Calculated properties

DFT-PBEsol run on Pt10GeSi4 [P-1], As substituting for Si (site 2 of 2), 1 in 8 finished: density of states within about 0.4 eV of the Fermi energy = 0.253 states/eV per atom
hybrid DFT (HSE06) run on Ge8SSe2Te5 [Pm] finished: cell parameter a = 9.963 Å, b-axis lattice constant = 4.063 Å, c lattice constant = 11.03 Å
r²SCAN+D3(BJ) run on Ca4Ag4Te4ICl3 [Cm] (remark: doubtful: the cell and its end members may not have kept one structure) finished: mixing energy relative to CaAgTeI and CaAgTeCl in the R-3m structure = 16.00 meV/atom
r²SCAN+D4+SOC run on CuGa2Te4 [I-42m], (1 0 1) slab, thickness t = 15.5 Å finished: calculated E_g = 0.00 eV
PET-OMAD-S (machine-learned potential) run on Ta4GaAlC2 [P-6m2], (11-20) slab, thickness t = 4.6 Å finished: surface energy = 2.82 J m-2
optPBE-vdW run on BaPt4Si4 [I4/m], (1 0 0) slab, thickness t = 4.2 Å (remark: doubtful: it includes the strain energy of another functional's geometry) finished: surface energy = 1.16 J m-2
DFT (r2SCAN) run on CaMo2Ge2C [P4/mmm], neutral Mo vacancy (V_{Mo}), 24-atom supercell finished: displacement d_max of the most displaced host atom = 0.108 Å
r²SCAN+D3(BJ) run on SrMgInAl2 [Imm2], neutral interstitial O (O_{i}), 25-atom cell, μ_i = μ_i(pure element) finished: defect formation enthalpy ΔH_f = -4.14 eV
DFT (r2SCAN) run on Ca5Ag [C2/m], neutral Ca vacancy (V_{Ca}) (10-fold site), 36-atom supercell finished: displacement d_max of the most displaced host atom = 0.432 Å
DFT-PBEsol run on α-Ti3AlC2, Au dopant on an Al site (Au_{Al}), 12.5% Au doping finished: density of states within about 0.4 eV of the Fermi energy = 0.365 states/eV per atom
DFT-PBEsol run on Li2TlMnBr6 [P-1], (1 0 0) slab, thickness t = 10.4 Å finished: highest spin magnetic moment among all atomic sites = 3.650 μ_B
hybrid DFT (HSE06) run on CdZn5S5Se [Cm], neutral S vacancy (V_{S}) (site 5 of 5), 36-atom cell, μ_i = μ_i(pure element) finished: defect formation enthalpy ΔH_f = 3.59 eV
BEEF-vdW run on Ir2Co2NiAl5 [P2/m], (1 1 0) slab, thickness t = 10.6 Å finished: WF = 4.62 eV
HSE12 run on Rb3TaSe2Po2 [Fmm2], (110) surface, 17.0 Å film finished: calculated E_g^dir = 2.477 eV
hybrid DFT (HSE06) run on CaLaCo4P4 [P4/mmm], (1 0 1) slab, thickness t = 3.5 Å (remark: doubtful) finished: WF = 4.64 eV
DFT (r2SCAN) run on bcc Ta, Pd at a substitutional site (Pd_{Ta}), on 1 of 32 sublattice sites finished: cell parameter a = 3.298 Å, average of the 8 shortest interatomic distances from the doping site = 2.856 Å, ΔV_atom/V_atom = -0.662 %
PBEsol+SOC run on Fe5Ni7 [C2/m], (100) surface, 5.3 Å film finished: magnetic moment per atom = 1.60 Bohr magnetons per atom
DFT-PBEsol run on Y2Co4GaGe3 [C222], Sn dopant on a Ge site (Sn_{Ge}) (4-fold site), on 1 of 9 sublattice sites finished: substitution energy E_sub = 0.71 eV
DFT-PBEsol run on CsLiTeBr6 [P312] finished: single-crystal elastic constant C44 = 5.09 GPa, maximum zone-centre vibrational frequency of the computational cell = 265.6 cm⁻¹, ν_H = 0.325, polycrystalline P-wave velocity = 2.186 km/s, polycrystalline transverse sound velocity = 1.114 km/s, Debye temperature (elastic) = 110.6 K
DFT (r2SCAN) run on FeCo3Ni8 [P-31m], Cu dopant on a Ni site (Cu_{Ni}) (next to 3 Fe and 9 Ni), on 1 of 24 sublattice sites finished: density of states within about 0.4 eV of the Fermi energy = 0.916 states/eV per atom, spin polarization ratio near the Fermi energy = -66.90 %, total spin magnetic moment of the cell = 41.19 μ_B, highest spin magnetic moment among all atomic sites = 3.110 μ_B
hybrid DFT (HSE06) run on YGe2NbO8 [I-4m2], Ga substituting for Ge (site 1 of 2), 1 in 8 finished: calculated highest occupied to lowest unoccupied eigenvalue gap = 0.000 eV
r²SCAN+D3(BJ)+SOC run on ordered AuBr0.5I0.5 [Cmme], neutral I self-interstitial (I_{i}), 32-atom cell, μ_i = μ_i(pure element) (remark: doubtful: it includes the strain energy of another functional's geometry) finished: defect formation enthalpy ΔH_f = 1.14 eV
rev-vdW-DF2 run on InSb3Te6 [Pm] finished: mixing energy relative to In2Te3 and Sb2Te3 in the R-3m structure = 0.961 meV/atom
DFT (r2SCAN) run on Pb3Zr2TiO9 [Amm2], Ta dopant on a Zr site (Ta_{Zr}), on 1 of 4 sublattice sites finished: substitution energy E_sub = 2.05 eV